Calculated properties

Formula  Case  Method  Remark  Core-level Zn 2p binding-energy shift (relative to its element's mean in the defect-free film) [eV]
a-Ga-Zn-O (cation ratio Ga:Zn = 1:1)  Zn atom (with a share of the trapped electrons; neighbours O at 1.85 and 2.36 Å; nearest metal Ga at 2.39 Å; 1.89 Å from the defect) at an O vacancy (charge 0; the missing O was bonded to 2 Ga and 1 Zn; nearest metals Ga at 1.7 Å, Zn at 1.9 Å, Ga at 2.9 Å, Ga at 3.0 Å and Ga at 3.6 Å)  LAK ΔSCF on r²SCAN geometries  not checked against measurements; a learned potential made the glass; includes a lasting rearrangement of the glass  0.75